Relaxed structures from a DFT study of Mo substituting for Al at the Σ11 (113)[1-10] symmetric tilt grain boundary in L12 Al3Sc

They can include metastable forms and reference structures, such as a clean host or a free molecule. Learned potentials proposed many of the starting structures, and made any amorphous part.

A slab (Al131MoSc44), relaxed in r2SCAN with the first 24 atoms held:
176
Lattice="11.5587 0 0 -2.8897 9.5839 0 0 0 39.16" pbc="T T F"
Sc -1.445 7.403 18.724
Sc 4.334 7.403 18.724
Al -0.007 2.579 18.839
Al 2.896 2.579 18.839
Al 5.773 2.579 18.839
Al 8.675 2.579 18.839
Al 1.444 7.412 18.81
Al 7.224 7.412 18.81
Al 4.334 4.71 20.189
Al 10.114 4.71 20.189
Sc 1.444 4.84 20.193
Sc 7.224 4.84 20.193
Al 0.034 9.574 20.193
Al 2.855 9.574 20.193
Al 5.814 9.574 20.193
Al 8.635 9.574 20.193
Al -0.008 2.581 21.546
Al 2.897 2.581 21.546
Al 5.772 2.581 21.546
Al 8.677 2.581 21.546
Al 1.444 7.412 21.581
Al 7.224 7.412 21.581
Sc -1.445 7.401 21.663
Sc 4.334 7.401 21.663
Sc 1.444 4.726 6.495
Sc 7.223 4.726 6.495
Al -1.446 4.981 6.548
Al 4.334 4.981 6.548
Al 0.08 9.553 6.59
Al 2.807 9.554 6.589
Al 5.86 9.553 6.59
Al 8.587 9.554 6.589
Al 1.443 2.102 7.559
Al 7.223 2.102 7.559
Al 0.024 6.989 7.622
Al 2.863 6.989 7.621
Al 5.804 6.989 7.622
Al 8.643 6.989 7.621
Sc 4.333 2.242 7.658
Sc 10.113 2.243 7.658
Al -0.002 4.362 8.935
Al 2.889 4.362 8.936
Al 5.777 4.362 8.935
Al 8.668 4.362 8.936
Sc -1.446 9.119 8.987
Sc 4.333 9.119 8.987
Al 1.444 9.152 8.991
Al 7.223 9.152 8.992
Al 0.011 1.757 10.15
Al 2.877 1.757 10.149
Al 5.79 1.757 10.15
Al 8.656 1.757 10.149
Al -1.446 6.511 10.122
Al 4.333 6.511 10.122
Sc 1.444 6.518 10.215
Sc 7.223 6.517 10.216
Al 1.444 3.926 11.432
Sc 4.334 3.926 11.419
Al 7.223 3.926 11.432
Sc 10.113 3.927 11.419
Al -0.006 8.703 11.428
Al 2.895 8.704 11.428
Al 5.773 8.704 11.428
Al 8.675 8.704 11.428
Sc 1.444 1.317 12.644
Al 4.334 1.311 12.64
Sc 7.223 1.317 12.644
Al 10.113 1.311 12.64
Al -0.006 6.097 12.665
Al 2.895 6.098 12.665
Al 5.773 6.097 12.665
Al 8.674 6.098 12.665
Al -0.005 3.49 13.893
Al 2.893 3.49 13.893
Al 5.775 3.49 13.893
Al 8.672 3.49 13.893
Al -1.446 8.282 13.895
Sc 1.444 8.286 13.885
Al 4.334 8.282 13.895
Sc 7.223 8.286 13.884
Al 0.001 0.882 15.119
Al 2.886 0.882 15.119
Al 5.78 0.882 15.119
Al 8.666 0.882 15.119
Al 1.444 5.668 15.14
Al 7.224 5.669 15.141
Sc -1.445 5.662 15.162
Sc 4.334 5.662 15.162
Al 0.002 7.85 16.343
Al 2.886 7.85 16.342
Al 5.781 7.85 16.343
Al 8.665 7.85 16.342
Sc 1.444 3.052 16.358
Al 4.334 3.052 16.385
Sc 7.223 3.052 16.358
Al 10.113 3.052 16.385
Sc 4.333 0.418 17.575
Sc 10.112 0.419 17.576
Al 1.444 0.47 17.633
Al 7.224 0.47 17.634
Al 0.009 5.196 17.64
Al 2.879 5.196 17.64
Al 5.789 5.196 17.64
Al 8.659 5.196 17.641
Al 0.009 5.198 22.748
Al 2.881 5.197 22.745
Al 5.787 5.197 22.743
Al 8.66 5.197 22.745
Sc 4.333 0.423 22.809
Sc 10.115 0.42 22.803
Al 1.445 0.471 22.754
Al 7.224 0.471 22.754
Sc 1.448 3.055 24.021
Al 4.335 3.056 24.009
Sc 7.222 3.053 24.024
Al 10.115 3.052 24.006
Al 5.777 7.858 24.044
Al 8.668 7.855 24.048
Al 0 7.857 24.052
Al 2.886 7.857 24.052
Sc -1.444 5.667 25.234
Al 1.445 5.679 25.234
Sc 4.331 5.67 25.227
Al 7.223 5.677 25.216
Al 0.003 0.881 25.257
Al 2.887 0.881 25.268
Al 5.782 0.88 25.265
Al 8.663 0.88 25.256
Al 0.01 3.495 26.485
Al 2.889 3.502 26.5
Al 5.787 3.502 26.496
Al 8.667 3.491 26.485
Al -1.448 8.282 26.52
Sc 1.443 8.298 26.523
Al 4.328 8.287 26.511
Sc 7.218 8.288 26.504
Sc 1.441 1.327 27.732
Al 4.33 1.321 27.743
Sc 7.221 1.319 27.737
Al 10.111 1.316 27.707
Al 0.007 6.094 27.723
Al 2.886 6.105 27.738
Al 5.772 6.099 27.693
Al 8.655 6.078 27.702
Sc 10.125 3.904 28.922
Al 1.445 3.916 29.047
Sc 4.346 3.921 28.959
Al -0.015 8.738 29.006
Al 2.869 8.743 29.018
Al 5.762 8.731 28.991
Al 8.651 8.732 28.982
Al 7.212 3.897 29.091
Al -1.465 6.538 30.147
Sc 7.214 6.517 30.12
Al -0.001 1.743 30.21
Al 2.868 1.748 30.228
Al 8.69 1.737 30.192
Sc 1.408 6.538 30.186
Al 4.342 6.509 30.194
Al 5.788 1.843 30.252
Al 8.643 4.352 31.445
Al -0.039 4.375 31.532
Al 2.966 4.407 31.507
Mo 5.772 4.455 31.498
Al 7.18 9.07 31.54
Sc -1.496 9.183 31.498
Sc 4.321 9.243 31.489
Al 1.421 9.149 31.569
Al 7.211 2.443 32.512
Al 8.661 6.88 32.549
Al 2.978 6.954 32.544
Sc 10.113 2.097 32.643
Al 1.435 2.364 32.579
Al -0.144 6.918 32.566
Al 5.648 6.896 32.579
Sc 4.364 2.238 32.672

A slab (Al131MoSc44), relaxed in r2SCAN with the first 24 atoms held:
176
Lattice="11.5587 0 0 -2.8897 9.5839 0 0 0 39.16" pbc="T T F"
Sc -1.445 7.403 18.724
Sc 4.334 7.403 18.724
Al -0.007 2.579 18.839
Al 2.896 2.579 18.839
Al 5.773 2.579 18.839
Al 8.675 2.579 18.839
Al 1.444 7.412 18.81
Al 7.224 7.412 18.81
Al 4.334 4.71 20.189
Al 10.114 4.71 20.189
Sc 1.444 4.84 20.193
Sc 7.224 4.84 20.193
Al 0.034 9.574 20.193
Al 2.855 9.574 20.193
Al 5.814 9.574 20.193
Al 8.635 9.574 20.193
Al -0.008 2.581 21.546
Al 2.897 2.581 21.546
Al 5.772 2.581 21.546
Al 8.677 2.581 21.546
Al 1.444 7.412 21.581
Al 7.224 7.412 21.581
Sc -1.445 7.401 21.663
Sc 4.334 7.401 21.663
Al 8.679 0.241 6.457
Al 5.743 0.306 6.486
Al -1.45 4.915 6.484
Al 3.088 0.053 6.62
Sc 1.636 4.811 6.62
Sc 7.017 4.802 6.619
Al 8.481 9.567 6.601
Al 6.016 7.337 7.288
Al 2.64 7.369 7.257
Al 1.423 2.1 7.558
Al -0.068 7.002 7.566
Al 8.729 6.988 7.569
Al 7.265 2.146 7.687
Sc 10.138 2.281 7.683
Sc 4.325 2.46 7.723
Mo 4.315 5.575 7.976
Al -0.062 4.41 8.92
Al 8.724 4.398 8.921
Sc 4.342 9.011 8.923
Sc -1.455 9.139 8.959
Al 1.465 9.228 8.968
Al 7.21 9.216 8.988
Al 2.611 4.134 9.106
Al 6.036 4.157 9.113
Al -1.442 6.543 10.135
Sc 1.501 6.527 10.085
Sc 7.174 6.52 10.099
Al 2.882 1.696 10.186
Al 5.812 1.689 10.184
Al 8.656 1.748 10.165
Al 0.021 1.772 10.156
Al 4.335 6.565 10.319
Sc 4.334 3.916 11.379
Sc 10.111 3.924 11.433
Al 0.001 8.689 11.406
Al 2.896 8.704 11.418
Al 5.776 8.71 11.418
Al 8.665 8.699 11.406
Al 1.414 3.937 11.491
Al 7.253 3.929 11.488
Al 4.336 1.307 12.65
Al 10.116 1.305 12.642
Al 0.002 6.108 12.637
Al 8.668 6.111 12.639
Sc 1.438 1.301 12.657
Sc 7.233 1.308 12.673
Al 2.884 6.099 12.656
Al 5.784 6.1 12.658
Al -0.007 3.492 13.902
Al 2.896 3.492 13.889
Al 5.772 3.495 13.892
Al 8.677 3.495 13.905
Al -1.446 8.277 13.883
Sc 1.44 8.287 13.883
Al 4.336 8.273 13.885
Sc 7.228 8.287 13.887
Al 0.002 0.879 15.124
Al 2.885 0.878 15.122
Al 5.781 0.878 15.124
Al 8.67 0.878 15.127
Al 1.443 5.669 15.138
Al 7.226 5.669 15.14
Sc -1.444 5.667 15.153
Sc 4.334 5.664 15.163
Al 0.001 7.849 16.342
Al 2.886 7.847 16.342
Al 5.782 7.848 16.343
Al 8.667 7.849 16.343
Sc 1.446 3.054 16.354
Al 4.335 3.054 16.387
Sc 7.222 3.054 16.355
Al 10.114 3.056 16.395
Sc 4.334 0.418 17.574
Sc 10.113 0.416 17.579
Al 1.445 0.47 17.633
Al 7.224 0.471 17.637
Al 0.009 5.197 17.639
Al 2.88 5.196 17.642
Al 5.789 5.196 17.642
Al 8.659 5.197 17.64
Al 0.009 5.196 22.746
Al 2.879 5.197 22.746
Al 5.789 5.197 22.746
Al 8.659 5.197 22.745
Sc 4.335 0.42 22.806
Sc 10.114 0.42 22.806
Al 1.445 0.471 22.753
Al 7.224 0.47 22.754
Sc 1.445 3.052 24.02
Al 4.335 3.053 24.006
Sc 7.224 3.052 24.02
Al 10.114 3.053 24.007
Al 8.667 7.854 24.05
Al 0.001 7.855 24.05
Al 2.888 7.854 24.05
Al 5.78 7.854 24.05
Sc -1.445 5.668 25.231
Al 1.445 5.673 25.229
Sc 4.334 5.668 25.231
Al 7.224 5.674 25.229
Al 0.004 0.88 25.263
Al 2.886 0.88 25.263
Al 5.783 0.88 25.263
Al 8.665 0.88 25.264
Al 0.005 3.493 26.49
Al 2.885 3.493 26.49
Al 5.784 3.493 26.49
Al 8.665 3.493 26.49
Al -1.445 8.279 26.522
Sc 1.445 8.291 26.511
Al 4.335 8.279 26.523
Sc 7.224 8.291 26.511
Sc 1.445 1.318 27.739
Al 4.334 1.319 27.719
Sc 7.224 1.318 27.739
Al 10.114 1.319 27.719
Al 0.007 6.089 27.718
Al 2.883 6.089 27.717
Al 5.786 6.089 27.718
Al 8.663 6.089 27.717
Sc 4.334 3.908 28.937
Sc 10.113 3.908 28.937
Al 1.445 3.902 29.03
Al 7.224 3.902 29.03
Al 0.012 8.73 29.002
Al 2.877 8.73 29.004
Al 5.792 8.73 29.002
Al 8.656 8.73 29.004
Al 0 1.753 30.218
Al 2.889 1.753 30.219
Al 5.779 1.753 30.218
Al 8.669 1.753 30.219
Al -1.445 6.541 30.157
Sc 1.445 6.509 30.168
Al 4.335 6.541 30.157
Sc 7.224 6.509 30.168
Al -0.025 4.38 31.532
Al 2.914 4.38 31.531
Al 5.754 4.38 31.531
Al 8.693 4.38 31.531
Sc -1.445 9.215 31.492
Sc 4.334 9.215 31.492
Al 1.445 9.074 31.6
Al 7.224 9.074 31.6
Al 1.445 2.37 32.603
Al 7.224 2.37 32.603
Al -0.084 6.943 32.563
Al 2.973 6.942 32.561
Al 5.696 6.943 32.563
Al 8.752 6.943 32.561
Sc 4.334 2.116 32.66
Sc 10.114 2.116 32.66
